Computed values

## Ti₂V₂Si₃Ge (Fmm2)
TPSS results
remark: doubtful: it includes the strain energy of another functional's geometry
energy of mixing from TiVGe2 and TiVSi2 in the Pmm2 structure: 8.892 meV/atom